DFT results

Q: What does r2SCAN+rVV10 give for a surface Ni atom (bonded to 3 Si, and to Si of the adsorbate; 0.1 Å below the adsorbate-free surface's top heavy atom) beside intact adsorbed SiH2 on bare NiSi (010) substrate (Pnma axes, b < a, c) (coverage 0.89 × 10¹⁴ cm⁻²) (remark: the thin slab distorts; the surface is metastable, as it has a lower form; at best metastable, as a reacted form is lower; a bond of the surface opens)?
A: The minimum Ni–Si bond length is 2.25 Å, the d_max(Ni–Si) is 2.29 Å and the length of the Ni-Si bond to the adsorbed species is 2.27 Å.